Computed values

At the r2SCAN+rVV10 level, a cubic BaF₂(110)/tetragonal Ba₂CaWO₆(112) junction shows a work per unit area to separate the interface into two free surfaces of 1.21 J/m², a shortest interfacial contact distance of 2.28 Å and an interfacial dipole shift of -0.649 eV.
At the r2SCAN+rVV10 level, a monoclinic TaTe₂(20-1)/hexagonal GaS(0001) junction (remark: this method failed a lab check: work of separation) shows a work per unit area to separate the interface into two free surfaces of 0.284 J/m².
At the r2SCAN+rVV10 level, a cubic Fe(110)/trigonal CaO₂H₂(0001) junction, coincidence cell 2 (remark: this method failed a lab check: work of separation) shows a work per unit area to separate the interface into two free surfaces of 0.531 J/m².
According to r2SCAN+rVV10, a body-centered tetragonal In(101)/orthorhombic CsPbBr₃(010) junction (remark: this method failed a lab check: work of separation) has a work per unit area to separate the interface into two free surfaces of 0.397 J/m².
According to r2SCAN+rVV10, Ni(001) on LiTaO3(10−10) (lithium niobate structure) (remark: this method failed a lab check: a work of adhesion's change between two substrates) has a reversible work per unit area to separate the interface into two free surfaces of 1.50 J/m², a Wad (capped at 2γ_metal) of 1.50 J/m² and a contact angle θ of 119 degrees.
According to r2SCAN+rVV10, a tetragonal ZrAl₃(101)/α2-Ti₃Al(10-10) junction has a work per unit area to separate the interface into two free surfaces of 3.40 J/m², a shortest interfacial contact distance of 2.50 Å and a work function of the film minus that of the substrate of 0.830 eV.
At the r2SCAN+rVV10 level, a cubic NaBr(100)/tetragonal AgAlSe₂(101) junction, coincidence cell 3 shows a work per unit area to separate the interface into two free surfaces of 0.244 J/m², a shortest interfacial contact distance of 2.46 Å and an interfacial dipole shift of -0.829 eV.
At the r2SCAN+rVV10 level, P63mc InN(11-20) on F-43m AlAs(110) shows a work per unit area to separate the interface into two free surfaces of 1.52 J/m², a shortest interfacial contact distance of 1.85 Å and an interfacial dipole shift of -0.732 eV.